First-principles data

- Na2CaThF8 (space group I-4m2): DFT-r2SCAN average partial charge on sodium by Bader partitioning 0.91 e, average partial charge on calcium by Bader partitioning 1.70 e, average partial charge on thorium by Bader partitioning 3.01 e, average partial charge on fluorine by Bader partitioning -0.82 e
- Ti6Nb2Mo (space group P-3m1): DFT-r2SCAN (remark: elastically unstable) stiffness coefficient c11 135 GPa, stiffness coefficient c12 145 GPa, stiffness coefficient c13 111 GPa, stiffness coefficient c33 156 GPa, stiffness coefficient c44 20.4 GPa, stiffness coefficient c14 13.5 GPa
- ScNb3C4 (space group Cmmm): DFT-r2SCAN stiffness coefficient c44 185 GPa, stiffness coefficient c55 238 GPa, stiffness coefficient c66 184 GPa
- Sc3OsAl3Si2 (space group P-62m): DFT-r2SCAN calculated band gap including spin-orbit coupling 0.00 eV